Calculated properties

Task: estimate the GW (G0W0@PBEsol) result for monoclinic ZrO2 in P21/c (+1.6% biaxial strain in the (010) plane).
Answer: calculated bandgap 5.31 eV
In the lab, unstrained ZrO2 (monoclinic, P21/c) shows a band gap of 5.83 eV (direct).